Computed values

1. (331) NiSi2 surface (Fm-3m, no. 225), spin-paired calculation: PBE vacuum work function 4.7 eV [experimental value: NiSi2 (Fm-3m): work function 5.03 eV]